[SG4] Cd2Ge2AsP3 (C2, monoclinic), ε_[100] = +2%, uniaxial: computed smallest direct gap = 0.579 eV
[HSEsol] Sr6STeSe4 (C2/m, monoclinic): computed smallest direct gap = 3.292 eV